Task: estimate the HSE result for gallium-site platinum in Ga3AlP4 in P-43m (ordered alloy) (remark: a charge may not be stable).
Answer: lowest stable net charge -3 e

Q: What does r2SCAN with HSE06 band edges give for selenium-site tin in MgZn7Se8 in F-43m (ordered alloy, 16e site, 4 Zn neighbours at a mean 2.47 Å) (remark: a further charge may be stable; a charge may not be stable)?
A: The lowest stable net charge is -2 e.

Task: estimate the DD-RSH-CAM result for tantalum in an interstitial position in rhombohedral bismuth telluride (remark: a lower state may be missing; a further charge may be stable; this method missed its lab check).
Answer: lowest stable net charge 0.00 e

Q: What does r2SCAN with HSE06 band edges give for aluminum-site chromium in GaAl3P4 in P-43m (ordered alloy) (remark: a charge may not be stable; this method missed its lab check)?
A: The lowest stable net charge is -2 e.

Q: What does DD-RSH-CAM give for interstitial Ru in Al4Sb3As in P-43m (an ordered alloy) (remark: a lower state may be missing; this method missed its lab check)?
A: The lowest stable net charge is 0.00 e.

Q: What does HSE give for interstitial Ni in orthorhombic Sb2Se3 in Pnma (remark: a lower state may be missing; a further charge may be stable; this method missed its lab check)?
A: The lowest stable net charge is 0.00 e.

Q: What does HSE give for hafnium-site cobalt in HZO (HfZrO4) in Cmmm (remark: a charge may not be stable; this method missed its lab check)?
A: The lowest stable net charge is -3 e.

Task: estimate the r2SCAN with HSE06 band edges result for silver in an interstitial position in rhombohedral lanthanum aluminate in R-3c (remark: a further charge may be stable; a lower state may be missing; the guest may have taken a host atom's site).
Answer: lowest stable net charge -1 e

Q: What does r2SCAN with HSE06 band edges give for Se on O's site in YAG (Y3Al5O12) in Ia-3d (remark: a further charge may be stable)?
A: The lowest stable net charge is 0.00 e.

Q: What does r2SCAN with HSE06 band edges give for gallium-site nickel in CuAu-ordered GaAlAs2 in P-4m2 (ordered alloy) (remark: a charge may not be stable; this method missed its lab check)?
A: The lowest stable net charge is -2 e.

Q: What does r2SCAN with HSE06 band edges give for zirconium-site niobium in ferroelectric orthorhombic zirconia (remark: a charge may not be stable; the carriers may be the host's own; a further charge may be stable; this method missed its lab check)?
A: The lowest stable net charge is -5 e.

Q: What does HSE give for zirconium-site rhenium in zircon (ZrSiO4) (remark: a charge may not be stable; the carriers may be the host's own)?
A: The lowest stable net charge is -3 e.